Calculated properties

Q: What does r2SCAN meta-GGA give for monoclinic Rb<sub>2</sub>Zr<sub>3</sub>Te<sub>6</sub> (C2/m, No. 12)?
A: The modulus of elasticity in shear is 17 GPa and the tensile modulus is 43 GPa.

Task: estimate the DFT (PBEsol) result for orthorhombic lanthanum indate (Pnma, No. 62).
Answer: modulus of elasticity in shear 58 GPa and tensile modulus 155 GPa

Task: estimate the r2SCAN meta-GGA result for orthorhombic MgNiAl<sub>4</sub> (Cmcm, No. 63).
Answer: modulus of elasticity in shear 49 GPa and tensile modulus 125 GPa

Task: estimate the r2SCAN meta-GGA result for orthorhombic ordered Sr<sub>0.25</sub>Ca<sub>0.75</sub>Ag (Pmm2, No. 25).
Answer: modulus of elasticity in shear 15 GPa and tensile modulus 40 GPa

Q: What does r2SCAN meta-GGA give for tetragonal ordered Mg<sub>0.25</sub>Hg<sub>0.25</sub>Zn<sub>0.5</sub>Se (I-42m, No. 121)?
A: The modulus of elasticity in shear is 21 GPa and the tensile modulus is 57 GPa.

Task: estimate the r2SCAN meta-GGA result for tetragonal ScRh<sub>4</sub>In<sub>3</sub> (I4/mmm, No. 139).
Answer: modulus of elasticity in shear 62 GPa and tensile modulus 166 GPa

Task: estimate the r2SCAN meta-GGA result for trigonal Fe<sub>7</sub>Co<sub>2</sub> (P-3m1, No. 164).
Answer: modulus of elasticity in shear 99 GPa and tensile modulus 255 GPa

Task: estimate the r2SCAN meta-GGA result for Ta6Zn7 (R-3m).
Answer: modulus of elasticity in shear 112 GPa and tensile modulus 278 GPa

Q: What does r²SCAN+rVV10 give for tetragonal La<sub>2</sub>ZnBi<sub>4</sub> (P-4m2, No. 115)?
A: The modulus of elasticity in shear is 31 GPa and the tensile modulus is 80 GPa.

Task: estimate the r2SCAN meta-GGA result for ReOs (P-6m2).
Answer: modulus of elasticity in shear 250 GPa and tensile modulus 625 GPa

Task: estimate the r²SCAN+rVV10 result for hexagonal AuScO<sub>2</sub> (P6<sub>3</sub>/mmc, No. 194).
Answer: modulus of elasticity in shear 43 GPa and tensile modulus 118 GPa

Q: What does r2SCAN meta-GGA give for orthorhombic nickel monophosphide (Pbca, No. 61)?
A: The modulus of elasticity in shear is 79 GPa and the tensile modulus is 204 GPa.

Q: What does r²SCAN+rVV10 give for cubic Mn<sub>5</sub>Co<sub>3</sub> (Im-3m, No. 229)?
A: The modulus of elasticity in shear is 106 GPa and the tensile modulus is 259 GPa.

Q: What does r²SCAN+rVV10 give for rhombohedral CrTiN<sub>2</sub> (R-3m, No. 166)?
A: The modulus of elasticity in shear is 197 GPa and the tensile modulus is 480 GPa.

Task: estimate the r²SCAN+rVV10 result for orthorhombic BaIn (Cmcm, No. 63).
Answer: modulus of elasticity in shear 18 GPa and tensile modulus 45 GPa

Q: What does r2SCAN meta-GGA give for FeCo2 (I4/mmm)?
A: The modulus of elasticity in shear is 120 GPa and the tensile modulus is 300 GPa.

Q: What does r2SCAN meta-GGA give for orthorhombic Y<sub>3</sub>Au<sub>4</sub>Al<sub>7</sub> (Immm, No. 71)?
A: The modulus of elasticity in shear is 53 GPa and the tensile modulus is 136 GPa.

Q: What does r²SCAN+rVV10 give for tetragonal Sc<sub>4</sub>Ga<sub>2</sub>N (I4/mmm, No. 139)?
A: The modulus of elasticity in shear is 46 GPa and the tensile modulus is 120 GPa.

Q: What does r2SCAN meta-GGA give for spinel Zn2SnO4 (Fd-3m)?
A: The modulus of elasticity in shear is 54 GPa and the tensile modulus is 146 GPa.

Q: What does r²SCAN+U give for orthorhombic FeGa<sub>7</sub>Mo<sub>8</sub>O<sub>32</sub> (Fmm2, No. 42)?
A: The modulus of elasticity in shear is 103 GPa and the tensile modulus is 267 GPa.

Task: estimate the r2SCAN meta-GGA result for orthorhombic Rb<sub>2</sub>CuF<sub>5</sub> (Pnma, No. 62).
Answer: modulus of elasticity in shear 22 GPa and tensile modulus 56 GPa

Task: estimate the r2SCAN meta-GGA result for Mn2Pt5Ge (Cmmm).
Answer: modulus of elasticity in shear 73 GPa and tensile modulus 197 GPa

Task: estimate the r2SCAN meta-GGA result for tetragonal PbZrO<sub>4</sub> (I4<sub>1</sub>/a, No. 88).
Answer: modulus of elasticity in shear 42 GPa and tensile modulus 116 GPa

Q: What does r2SCAN meta-GGA give for YV3O9 (C2221)?
A: The modulus of elasticity in shear is 27 GPa and the tensile modulus is 68 GPa.

Q: What does r²SCAN+rVV10 give for Zr2AlN (P63/mmc)?
A: The modulus of elasticity in shear is 106 GPa and the tensile modulus is 259 GPa.

Q: What does r2SCAN meta-GGA give for orthorhombic Hf<sub>4</sub>GaN<sub>2</sub> (Cmcm, No. 63)?
A: The modulus of elasticity in shear is 103 GPa and the tensile modulus is 263 GPa.

Q: What does r²SCAN+rVV10 give for monoclinic AuInI<sub>4</sub> (C2/c, No. 15)?
A: The modulus of elasticity in shear is 4 GPa and the tensile modulus is 11 GPa.

Task: estimate the r2SCAN meta-GGA result for SrWO4 (P4/nbm).
Answer: modulus of elasticity in shear 37 GPa and tensile modulus 94 GPa

Task: estimate the r²SCAN+rVV10 result for K3Ag3As2 (R-3m).
Answer: modulus of elasticity in shear 13 GPa and tensile modulus 35 GPa

Task: estimate the r2SCAN meta-GGA result for tetragonal LaCo<sub>2</sub>As<sub>2</sub> (I4/mmm, No. 139).
Answer: modulus of elasticity in shear 57 GPa and tensile modulus 144 GPa

Task: estimate the r2SCAN meta-GGA result for trigonal MnFe<sub>5</sub>Ge<sub>3</sub> (P-31m, No. 162).
Answer: modulus of elasticity in shear 30 GPa and tensile modulus 83 GPa

Task: estimate the r2SCAN meta-GGA result for paraelectric LN.
Answer: modulus of elasticity in shear 103 GPa and tensile modulus 253 GPa
Measurements on LiNbO3 (R3c) find a shear modulus of 68 GPa and a Young's modulus of 170 GPa.